PBEsol predicts that HfMoNbC (space group P-6m2, no. 187) has a lowest optical phonon at the zone centre (negative if imaginary) of -40.12 cm⁻¹.
PET-OMat-S (machine-learned potential) predicts that Ba2NH (space group R-3m, no. 166) ((0001) in-plane biaxial strain of +1%) has an energy relative to the unstrained cell of 1.201 meV/atom and a mean in-plane stress, positive in tension of 0.771 GPa.